According to r²SCAN+rVV10, a free-standing (-111) film of 6 cation layers cut from monoclinic (P21/c) Hf0.5Zr0.5O2 (Hf and Zr in alternate planes, with 2 H2O taken up on each face, doped with 1 Sr for Hf and 1 O vacancy per 44 Å² cell, dopants in the middle layers) (remark: not checked against measurements; sensitive to the arrangement of H; its sign can depend on which middle layer the dopants took) has a change on doping in the vacuum-level step (face with the higher vacuum level before doping minus face with the lower vacuum level before doping) of -0.11 eV.

According to DD-r²SCAN, a P atom occupying an O lattice site (PO) in beta-Ga2O3 (C2/m, #12) (O site type: 3 × Ga at mean 1.91 Å, spin polarization 1 μB at q = +2 and 0 μB at q = +1, metastable minimum used for q = +1) (remark: one charge is never the lowest (negative U); such barriers missed their lab check, and real ones can be far lower) has a classical capture barrier from the configuration-coordinate curves (electron capture at charge +2) of 0.44 eV and a Marcus capture barrier (electron capture at charge +2) of 0.39 eV.

According to PBEsol ΔSCF on r²SCAN+rVV10 geometries, a surface Si atom (bonded to 3 Si, and to Cl of the adsorbate; 0.3 Å above the adsorbate-free surface's top heavy atom) beside reacted BCl3 (split into BCl2 (on Si) and Cl (on Si)) on bare 2×2 adatom–rest-atom reconstructed (111) face of Si (adsorbate coverage of 0.65 per nm²) (remark: its lab check passed, but had no case like this; the real surface's full reconstruction is left out; other products may be lower) has a core-level Si 2p3/2 binding energy (from the vacuum level of the adsorbate-free surface, calibrated to one measured line) of 105.32 eV and a core-level Si 2p3/2 binding-energy shift (relative to the substrate's own line) of 1.09 eV.

At the HISS level, Tc on Zn's site in wurtzite ZnO (P63mc) (net spin 3 μB at charge +2 and 4 μB at charge +1, in a metastable form at charge +2) (remark: the carrier changes its orbital on the way; such barriers missed their lab check, and real ones can be far lower) shows a classical capture barrier from the configuration-coordinate curves (electron capture at charge +2) of 0.00 eV, a Marcus capture barrier (electron capture at charge +2) of 0.00 eV and a Marcus capture barrier (hole capture at charge +1) of 0.13 eV.

At the DFT (r2SCAN) level, interstitial F at the perfect screw dislocation in cubic SiC (F-43m, #216) (Burgers vector 1/2⟨110⟩, line along ⟨110⟩, core structure: glide set, reconstructed with a double period, one defect per 12.3 Å of line) (remark: this method missed its lab check in Si) shows a binding energy to the dislocation (positive if they attract, charge +1) of 6.20 eV.

At the RPBE level, diffusion of the pair of substitutional Al and a vacancy on Ti sites along the Σ3 (111)[1-10] symmetric tilt grain boundary in rock-salt TiN (remark: not checked against measurements) shows a segregation energy from the same defect in bulk TiN (negative if bound) of 0.04 eV.

According to hybrid DFT (HSE06), Na on Ga's site in luzonite Ga3AlAs4 (P-43m) (an ordered alloy) has a distance from the Na atom to its nearest neighbour, As (charge 0) of 2.71 Å, a displacement of the Na atom from the lattice site (charge 0) of 0.42 Å, a distance from the Na atom to its nearest neighbour, As (charge -1) of 2.65 Å, a displacement of the Na atom from the lattice site (charge -1) of 0.37 Å, a distance from the Na atom to its nearest neighbour, As (charge -2) of 2.62 Å and a displacement of the Na atom from the lattice site (charge -2) of 0.03 Å.

At the DFT (r2SCAN) level, a native O interstitial next to a native O interstitial (O_i–O_i) in orthorhombic HfO2 (Pca2_1, #29) (charge 0, at a 3-fold site of O, C1 symmetry, local vibrational mode: the 2nd highest of 2, mainly a stretch of O-O) (remark: its lab check passed, but had no case like this) shows an isotope shift of the harmonic wavenumber (¹⁸O in place of ¹⁶O at both of the defect's O) of -21.3 cm-1 and an isotope shift of the harmonic wavenumber (¹⁸O in place of ¹⁶O at an O 1.46 Å from the defect's O) of -28.4 cm-1.

According to rev-vdW-DF2, an ordered monolayer of the carboxylic acid C12H25NO2 (R-COOH → RCOO* + ½ H2, R = 11-aminoundecyl) on unfunctionalized RuAl(110) (Γ = 3.19 molecules nm⁻², 2/cell) (remark: not checked against measurements; r2SCAN+rVV10's magnetism here may be an artefact) has a reaction energy per molecule (from the uncoated surface and the gas, negative if favourable) of -2.20 eV, a reaction energy per area (from the uncoated surface and the gas, negative if favourable) of -7.0 eV/nm² and a work function of the uncoated surface of 4.95 eV.

According to r²SCAN+rVV10//rev-vdW-DF2, the reaction Ni(EtCp)2(g) + 3 AlH3(N(CH3)3)(g) → NiAl3(s) + 2 EtCpH(g) + 3 N(CH3)3(g) + 7/2 H2(g) (EtCpH: 1-ethylcyclopentadiene) (remark: this method missed its lab check, putting depositions too far uphill) has an electronic reaction energy of -2.10 eV, a reaction free energy with each gas at 1 bar (200 °C) of -4.76 eV, a reaction free energy with each gas at 1 bar (300 °C) of -5.30 eV and a reaction free energy with each gas at 1 bar (400 °C) of -5.84 eV.

At the PBEsol with a finer k-mesh on r²SCAN+rVV10 geometries level, a wurtzite Al0.67Sc0.33N(0001) film sandwiched between two Pt(111) electrodes under short-circuit boundary conditions (8 cation planes thick, ordered alloy with zigzag chains of the rarer cation, fcc Pt strained to fit the film, abrupt single-domain model, with W in place of the metal of the electrode's first plane at its top interface, at the top electrode) (remark: the same calculation in r2SCAN+rVV10 missed its lab check; an electrode reconstructed; includes any change in the interface's bonding) shows a change in the electron barrier on polarization switching (pointing away from the electrode minus toward it) of -0.76 eV.

At the DFT (r2SCAN) level, Re at the coincidence interface of Mo(110) with N-terminated wurtzite AlN(000-1) (one solute atom per 0.84 nm², matched at 6:5 surface cells, rotated by 19.5°, AlN strained by 1.4% and -0.6%) (remark: not checked against measurements; an idealized interface, with no sites tried inside the AlN; includes a transfer of charge that parted faces wouldn't have) shows a free-surface segregation energy from a substitutional site in bulk Mo (negative if bound) (solute on the AlN fracture surface) of -0.04 eV.